First-principles data

Calculations on Ge on In's site next to N on O's site in bixbyite In2O3 (Ia-3) (charge +3, spin 1/2, on the In site with 6 O at a mean 2.19 Å, about C1 symmetry, nucleus: In with 6 O at 2.11 to 2.30 Å, 3.21 Å from the atom with the most spin) with PBEsol on HSE06 geometries yield a ¹¹⁵In nuclear quadrupole coupling constant of 171 MHz and an integrated spin magnetization in the atom's Voronoi volume of 0.011 electrons.